Computed values

r²SCAN predicts that cubic MoSrO$_{3}$ has an E$_{f}$ of -2.64 eV atom⁻¹. When MoSrO3 (Pm-3m) is measured, the formation enthalpy is -306 kcal/mol (298 K).
r²SCAN gives CoB (Cmcm) (remark: the magnetic order is undecided) a maximum on-site magnetic moment of 0.24 Bohr magnetons, a saturation magnetization of 0.00 T, an abs((N_↑ − N_↓)/(N_↑ + N_↓)) at E$_{F}$ of 0.00 % and a ferromagnetic stabilization energy relative to the lowest competing magnetic order of -0.3 meV per magnetic atom.
r²SCAN, from the optical spectrum gives 1T-SiTe2 (P-3m1) a Drude plasma frequency of 3.63 eV.
phonons at Γ and the response to a field (r²SCAN+rVV10) predicts that MgSn4Te5 (I4/m) (temperature: 600, bands: hse06, carriers: holes, doping: 19) has a zero-frequency dielectric constant ε(0) given to AMSET of 522.0 and an effective polar phonon frequency in energy units of 16 meV.